Simulation summary

* gallium(III) nitride, Mn incorporated on the Ga sublattice next to a vacancy on the Ga sublattice, charge +2, spin 5/2, about Cs symmetry, nucleus: Ga with 4 N at 1.93 to 1.94 Å, 5.57 Å from the atom with the most spin, mean of 2 alike: PBEsol on HSE06 geometries (remark: a state with opposed spins is lower; the ground state is unsure; not a gapped ground state in this method; the isotropic part lacks core polarization) isotropic ⁶⁹Ga hyperfine coupling a -18.6 MHz, axial ⁶⁹Ga hyperfine coupling b (A∥ = a + 2b) -0.48 MHz